Simulation summary

At the r2SCAN+rVV10 level, a substrate-free Hf0.5Zr0.5O2 film with a thickness of 6 cation layers, cut parallel to the (001) plane of the polar Pca21 crystal (polar c axis, alternating Hf and Zr planes, 3 H2O adsorbed on each surface per 26 Å² cell, surfaces labeled by the as-cut polarization) (remark: not checked against measurements; the film left that phase as it relaxed, and what it became depends on the search) shows a half the slab's total excess 2D stress along the 5.04 Å lattice vector (tensile positive) of -1.71 N/m, an excess in-plane normal force per unit width per face perpendicular to the 5.04 Å cell edge (positive in tension) of 2.90 N/m and an absolute in-plane excess shear stress per surface parallel to the 5.04 Å cell edge of 0.26 N/m.